## hexagonal ZrMoP (P6̄2m, hexagonal)
r2SCAN meta-GGA results
slope of ω(P) for the highest-energy phonon: 3.5 cm-1/GPa
Grüneisen parameter γi of the highest-wavenumber mode: 1.85
lowest Grüneisen parameter among modes from 50 cm-1 upward: 1.33
B0: 206 GPa